{"formula": "Ti3Pt4Zn2", "sg": "C2/m", "xc": "r2SCAN", "unscreened Drude plasma energy [eV]": 2.98, "minimum unscreened plasma energy over polarizations [eV]": 2.56, "energy of the lowest plasmon mode [eV]": 13.28, "αs (opaque sample) [%]": 45, "luminous transmittance of a 10 nm thick film [%]": 26, "bandwidth of hyperbolic dispersion [eV]": 0.00}
{"formula": "ZrTa2Nb", "sg": "P4/mmm", "xc": "r2SCAN", "unscreened Drude plasma energy [eV]": 6.54, "minimum unscreened plasma energy over polarizations [eV]": 5.59, "energy of the lowest plasmon mode [eV]": 13.03, "plasmonic FOM (−Re ε/Im ε) at 633 nm": 0.57, "αs (opaque sample) [%]": 34, "luminous transmittance of a 10 nm thick film [%]": 31}
{"formula": "MnPtCu2", "sg": "P4/mmm", "xc": "r2SCAN", "unscreened Drude plasma energy [eV]": 5.56, "minimum unscreened plasma energy over polarizations [eV]": 5.45, "plasmonic FOM (−Re ε/Im ε) at 633 nm": 0.22, "αs (opaque sample) [%]": 36, "luminous transmittance of a 10 nm thick film [%]": 17, "bandwidth of hyperbolic dispersion [eV]": 0.00}
{"formula": "Pd2Cu4Au3", "sg": "C2/m", "xc": "r2SCAN", "unscreened Drude plasma energy [eV]": 6.67, "minimum unscreened plasma energy over polarizations [eV]": 6.33, "plasmonic FOM (−Re ε/Im ε) at 633 nm": 0.58, "αs (opaque sample) [%]": 31, "luminous transmittance of a 10 nm thick film [%]": 31, "bandwidth of hyperbolic dispersion [eV]": 0.00}
{"formula": "Pd2Pt3Ge2", "sg": "C2/m", "xc": "r2SCAN", "unscreened Drude plasma energy [eV]": 5.01, "minimum unscreened plasma energy over polarizations [eV]": 4.41, "energy of the lowest plasmon mode [eV]": 16.24, "plasmonic FOM (−Re ε/Im ε) at 633 nm": 0.14, "αs (opaque sample) [%]": 41, "luminous transmittance of a 10 nm thick film [%]": 29}
{"formula": "LaAuSi2", "sg": "Cmcm", "xc": "r2SCAN", "unscreened Drude plasma energy [eV]": 4.25, "minimum unscreened plasma energy over polarizations [eV]": 3.87, "energy of the lowest plasmon mode [eV]": 14.23, "αs (opaque sample) [%]": 42, "luminous transmittance of a 10 nm thick film [%]": 21, "bandwidth of hyperbolic dispersion [eV]": 0.00}
{"formula": "ScRh6SiAs3", "sg": "P-6m2", "xc": "r2SCAN", "unscreened Drude plasma energy [eV]": 2.95, "minimum unscreened plasma energy over polarizations [eV]": 2.74, "energy of the lowest plasmon mode [eV]": 21.30, "αs (opaque sample) [%]": 47, "luminous transmittance of a 10 nm thick film [%]": 23, "bandwidth of hyperbolic dispersion [eV]": 0.00}
{"formula": "ScMgGaAl", "sg": "Pmmm", "xc": "r2SCAN", "unscreened Drude plasma energy [eV]": 5.22, "energy of the lowest plasmon mode [eV]": 14.24, "αs (opaque sample) [%]": 41, "luminous transmittance of a 10 nm thick film [%]": 15, "bandwidth of hyperbolic dispersion [eV]": 0.00, "average imaginary part of the interband relative permittivity (800–2500 nm)": 20}
{"formula": "TaNb2Pd", "sg": "P4mm", "xc": "r2SCAN", "unscreened Drude plasma energy [eV]": 5.10, "minimum unscreened plasma energy over polarizations [eV]": 4.97, "energy of the lowest plasmon mode [eV]": 13.19, "plasmonic FOM (−Re ε/Im ε) at 633 nm": 0.24, "αs (opaque sample) [%]": 34, "luminous transmittance of a 10 nm thick film [%]": 15}
{"formula": "Ca2Ir5InB2", "sg": "P4/mbm", "xc": "r2SCAN", "unscreened Drude plasma energy [eV]": 4.38, "minimum unscreened plasma energy over polarizations [eV]": 4.11, "energy of the lowest plasmon mode [eV]": 13.48, "αs (opaque sample) [%]": 48, "luminous transmittance of a 10 nm thick film [%]": 28, "bandwidth of hyperbolic dispersion [eV]": 0.00}
{"formula": "Rb2Au2Pb", "sg": "C2/c", "xc": "r2SCAN", "unscreened Drude plasma energy [eV]": 1.94, "minimum unscreened plasma energy over polarizations [eV]": 1.64, "energy of the lowest plasmon mode [eV]": 7.06, "αs (opaque sample) [%]": 53, "luminous transmittance of a 10 nm thick film [%]": 39, "bandwidth of hyperbolic dispersion [eV]": 0.00}
{"formula": "Sc2Rh2Zn", "sg": "Immm", "xc": "r2SCAN", "unscreened Drude plasma energy [eV]": 4.46, "minimum unscreened plasma energy over polarizations [eV]": 3.44, "energy of the lowest plasmon mode [eV]": 11.99, "αs (opaque sample) [%]": 44, "luminous transmittance of a 10 nm thick film [%]": 27, "bandwidth of hyperbolic dispersion [eV]": 0.00}
{"formula": "Mg2Ir3Zn6", "sg": "C2/m", "xc": "r2SCAN", "unscreened Drude plasma energy [eV]": 4.43, "minimum unscreened plasma energy over polarizations [eV]": 3.15, "energy of the lowest plasmon mode [eV]": 16.11, "plasmonic FOM (−Re ε/Im ε) at 633 nm": 0.02, "αs (opaque sample) [%]": 43, "luminous transmittance of a 10 nm thick film [%]": 33}
{"formula": "Ag3ZnGa", "sg": "C2/m", "xc": "r2SCAN", "unscreened Drude plasma energy [eV]": 6.06, "minimum unscreened plasma energy over polarizations [eV]": 5.72, "energy of the lowest plasmon mode [eV]": 8.83, "plasmonic FOM (−Re ε/Im ε) at 633 nm": 0.69, "αs (opaque sample) [%]": 26, "luminous transmittance of a 10 nm thick film [%]": 23}
{"formula": "Na4AuTl", "sg": "Fmmm", "xc": "r2SCAN", "unscreened Drude plasma energy [eV]": 3.87, "minimum unscreened plasma energy over polarizations [eV]": 3.02, "energy of the lowest plasmon mode [eV]": 8.50, "plasmonic FOM (−Re ε/Im ε) at 633 nm": 0.87, "αs (opaque sample) [%]": 31, "luminous transmittance of a 10 nm thick film [%]": 37}
{"formula": "Sc5Ni2RhIn2", "sg": "P4/mbm", "xc": "r2SCAN", "unscreened Drude plasma energy [eV]": 2.80, "minimum unscreened plasma energy over polarizations [eV]": 2.50, "energy of the lowest plasmon mode [eV]": 12.53, "plasmonic FOM (−Re ε/Im ε) at 633 nm": 0.05, "αs (opaque sample) [%]": 42, "luminous transmittance of a 10 nm thick film [%]": 28}
{"formula": "Ca8Mg", "sg": "I4/mmm", "xc": "r2SCAN", "unscreened Drude plasma energy [eV]": 3.66, "minimum unscreened plasma energy over polarizations [eV]": 3.45, "energy of the lowest plasmon mode [eV]": 4.39, "transparency window width above the plasmon energy [eV]": 0.00, "plasmonic FOM (−Re ε/Im ε) at 633 nm": 2.2, "αs (opaque sample) [%]": 23}
{"formula": "Ca2Pd3CuSi4", "sg": "P-4m2", "xc": "r2SCAN", "unscreened Drude plasma energy [eV]": 5.48, "minimum unscreened plasma energy over polarizations [eV]": 4.41, "energy of the lowest plasmon mode [eV]": 15.09, "plasmonic FOM (−Re ε/Im ε) at 633 nm": 1.0, "αs (opaque sample) [%]": 31, "luminous transmittance of a 10 nm thick film [%]": 40}
{"formula": "BaLaMn2O5", "sg": "P4/mmm", "xc": "r2SCAN+U", "unscreened Drude plasma energy [eV]": 2.63, "minimum unscreened plasma energy over polarizations [eV]": 0.02, "energy of the lowest plasmon mode [eV]": 1.48, "interband threshold energy Eib [eV]": 2.92, "transparency window width above the plasmon energy [eV]": 1.43, "αs (opaque sample) [%]": 73}
{"formula": "Sc2OsZn", "sg": "P4/mmm", "xc": "r2SCAN", "unscreened Drude plasma energy [eV]": 4.81, "minimum unscreened plasma energy over polarizations [eV]": 4.45, "energy of the lowest plasmon mode [eV]": 12.74, "αs (opaque sample) [%]": 47, "luminous transmittance of a 10 nm thick film [%]": 23, "bandwidth of hyperbolic dispersion [eV]": 0.25}
{"formula": "BaAg3", "sg": "Pnma", "xc": "r2SCAN", "unscreened Drude plasma energy [eV]": 3.54, "minimum unscreened plasma energy over polarizations [eV]": 3.22, "energy of the lowest plasmon mode [eV]": 7.73, "plasmonic FOM (−Re ε/Im ε) at 633 nm": 0.49, "αs (opaque sample) [%]": 39, "luminous transmittance of a 10 nm thick film [%]": 36}
{"formula": "BiPd2Te2", "sg": "P63/mmc", "xc": "r2SCAN+rVV10", "unscreened Drude plasma energy [eV]": 4.67, "minimum unscreened plasma energy over polarizations [eV]": 4.49, "energy of the lowest plasmon mode [eV]": 16.70, "plasmonic FOM (−Re ε/Im ε) at 633 nm": 0.50, "αs (opaque sample) [%]": 30, "luminous transmittance of a 10 nm thick film [%]": 25}
{"formula": "Nb4AuSiC2", "sg": "P-6m2", "xc": "r2SCAN", "unscreened Drude plasma energy [eV]": 3.28, "minimum unscreened plasma energy over polarizations [eV]": 2.72, "energy of the lowest plasmon mode [eV]": 19.21, "αs (opaque sample) [%]": 42, "luminous transmittance of a 10 nm thick film [%]": 23, "bandwidth of hyperbolic dispersion [eV]": 0.00}
{"formula": "La2Pt3InAl4", "sg": "P-4m2", "xc": "r2SCAN", "unscreened Drude plasma energy [eV]": 4.12, "minimum unscreened plasma energy over polarizations [eV]": 2.52, "energy of the lowest plasmon mode [eV]": 13.99, "plasmonic FOM (−Re ε/Im ε) at 633 nm": 0.25, "αs (opaque sample) [%]": 41, "luminous transmittance of a 10 nm thick film [%]": 32}